Calculated properties

tetragonal Al1 Au2 Y3 (P4/mmm) by r2SCAN -> lattice constant a 3.589 Å, lattice constant c 10.83 Å, density 8.182 g/cm³, mean distance to the nearest neighbour 3.088 Å, mean distance from Al to its 8 nearest neighbours 3.140 Å
orthorhombic Mo3 V1 (Immm) by r2SCAN -> formation energy -0.11 eV/atom
monoclinic Cu3 Pt1 (C2/m) by r2SCAN -> density of states within about 0.4 eV of the Fermi level 0.299 states/eV per atom
NbCoGe (F-43m), (110) surface, 6.0 Å film by r²SCAN+rVV10 -> work function 4.39 eV
tetragonal Au3 Ge1 Sn4 Sr2 (P4̄m2), Ge(Au)× (5-fold site), 30-atom cell by PBEsol -> mean outward shift of the defect site's first shell of neighbours 0.046 Å, largest shift of a host atom 0.105 Å
triclinic Ge1 Si7 (P1), Al(Si) (site 6 of 14), 1 in 28 by r2SCAN -> lattice constant a 3.875 Å, lattice constant b 8.683 Å, lattice constant c 10.22 Å, mean distance from the doped site to its 4 nearest neighbours 2.430 Å, change in volume per atom 0.759 %
orthorhombic Al1 Mg2 Pt3 (Cmmm), (010) slab, 6.2 Å film by PBEsol -> surface energy 1.76 J/m2
VTiCN (R3m), P substituting for N (next to 6 Ti), 1 in 8 by r²SCAN+D3(BJ) -> density of states within about 0.4 eV of the Fermi level 0.480 states/eV per atom
orthorhombic Cr1 La1 S3 (Pnma), (001) slab, 6.5 Å film by HSE06 -> largest spin moment on one atom 3.035 μB
HfTiZr2Co2Si4 (C222) by N12 -> density of states within about 0.4 eV of the Fermi level 0.865 states/eV per atom, spin polarisation near the Fermi level 9.77 %, largest spin moment on one atom 0.642 μB, energy of mixing from HfZrCoSi2 and TiZrCoSi2 in the I-4m2 structure 4.053 meV/atom
Sr2Cu6As5 (I4/mmm), neutral Cu vacancy (4-fold site), 26-atom cell, from the pure elements by r²SCAN+SOC (remark: doubtful: it includes the strain energy of another functional's geometry) -> formation energy -0.09 eV
tetragonal Al11 Ti4 Zn1 (P4mm), vanadium-on-Ti substitution (site 1 of 4), 12.5% V by optB86b-vdW -> density of states within about 0.4 eV of the Fermi level 0.384 states/eV per atom
orthorhombic Ag3 Cu3 Ni1 Zn1 (Amm2) by MACE-MPA-0 (machine-learned potential) -> transverse speed of sound in a polycrystal 1.916 km/s, elastic Debye temperature 263.6 K
monoclinic Cr2 Hf1 N5 Zr2 (C2/m) by r2SCAN -> density of states within about 0.2 eV of the Fermi level 0.313 states/eV per atom, spin polarisation near the Fermi level 17.75 %, shear modulus (Hill average) 145.7 GPa, Young's modulus (Hill average) 361.8 GPa, largest spin moment on one atom 2.741 μB, Poisson's ratio (Hill average) 0.242
monoclinic Mo2 Se6 Ta1 (Cm) by vdW-DF2 -> density of states within about 0.2 eV of the Fermi level 0.396 states/eV per atom
cubic Fe1 S1 Se1 (P2₁3) by TASK -> electron effective mass 0.49 m_e
hexagonal Mo1 S2 Se2 V1 (P6̄m2), neutral vanadium-on-Mo antisite defect, 24-atom cell, from the pure elements by r²SCAN+D3(BJ) -> formation energy 0.14 eV
MnCo2Al (Fm-3m), Be substituting for Co, 1 in 16 by r2SCAN -> lattice constant a 5.676 Å, mean distance from the doped site to its 8 nearest neighbours 2.494 Å, change in volume per atom 0.803 %
rhombohedral Al1 V3 Zr2 (R3̄m), Vac(V)×, 24-atom cell by LAK -> density of states within about 0.4 eV of the Fermi level 1.237 states/eV per atom
Sr2CdO3 (Immm), (100) surface, 10.6 Å film by MACE-MPA-0 (machine-learned potential) -> surface energy 1.11 J/m2
orthorhombic Ge1 Ir1 Y1 (Pnma), V(Ir)×, 24-atom cell, from the pure elements by r²SCAN+SOC (remark: doubtful: it includes the strain energy of another functional's geometry) -> formation energy 2.04 eV
fluorite-type PtSn₂ (Fm3̄m), Zn(Pt), 1 in 8 by HISS (remark: doubtful) -> density of states within about 0.4 eV of the Fermi level 0.292 states/eV per atom
Se4 Te2 Zr3, S(Te) in a sheet, 16.7% S by LDA -> electron affinity 5.30 eV
SrCrMn2F8 (Cmmm), (100) surface, 7.0 Å film by AM05 (remark: not the ground state) -> largest spin moment on one atom 4.687 μB